According to HSE06 (relaxed in HSE06) + transition-state theory with r2SCAN prefactors, V_O filled by one H in amorphous InGaZnO4 (cooling rate = 3 K/ps) (site mean) (remark: a learned potential made the glass; not checked against measurements; in r2SCAN it would probably ionise first at some sites) has a log10 of the lowest-barrier hop's rate per second (charge +1, H moves among the metals, at 100 °C) of -9.7, a log10 of the lowest-barrier hop's rate per second (charge +1, H moves among the metals, at 250 °C) of -3.1 and a log10 of the lowest-barrier hop's rate per second (charge +1, H moves among the metals, at 400 °C) of 0.7.